Calculated properties

- Sn3CaO4 (space group P-62c): r²SCAN crystal density 5.55 g/cc, E_compound − E_competing phases 154 meV atom⁻¹, crystal binding energy relative to isolated atoms 4.66 eV per atom
- (310) perovskite-type Rh3CeB surface: r2SCAN+rVV10 work function Φ 3.98 eV
- (011) V2MnO5 surface (space group Cmcm): HSE06, as a correction to r2SCAN+rVV10 ionisation energy calculated with HSE06 7.51 eV, HSE06 electron affinity of the most stable surface 4.02 eV
- Tm5Rh4Si10 (space group P4/mbm): r²SCAN (remark: 4f moments left out) magnetic moment 0.00 μB/atom
- Ta8RbCs15I48 (space group F-43m): HSE06 calculated band gap 0.99 eV
- (10-11) AlB2-type CaSi2 surface (space group P6/mmm): r²SCAN γ_surf 0.47 J/m^2
- SrLaAlO4 (space group P212121): r2SCAN+U ΔSCF, scaled to measurement estimated lowest 4f→5d absorption energy of Ce³⁺ 3.49 eV
- SrAlSiH (space group P3m1): r2SCAN+rVV10 crystal density 3.15 g/cc, E_compound − E_competing phases -57 meV atom⁻¹, crystal binding energy relative to isolated atoms 3.75 eV per atom
- AgTc2Zr3 (space group P4/mmm): r2SCAN+rVV10 ΔH_f -0.34 eV per atom
- HgAg26F27 (space group Fm-3m): HSE06 calculated band gap 0.00 eV
- GaZnNi (space group P42/mmc), interstitial H atom: r²SCAN binding energy of an extra hydrogen atom to the host lattice -0.39 eV, volume occupied by a single inserted H atom 2.3 Å3, change in the cell's net magnetic moment due to a single hydrogen interstitial 0.00 μB
- PdHgRb2Br6 (space group I4/mmm): r2SCAN+rVV10 ΔH_f -1.09 eV per atom
- BaPdZn (space group P63/mmc), (10-12) surface: r²SCAN work function Φ 2.72 eV
- (210) B2 CdCa surface (space group Pm-3m): r²SCAN γ_surf 0.81 J/m^2
- (011) Be2GeSiN4 surface (space group Pc): r²SCAN (remark: may be polar) γ_surf 2.31 J/m^2
- Hf3Sc2N4 (space group P-3m1): r²SCAN mean atomic volume 12.8 Å3/atom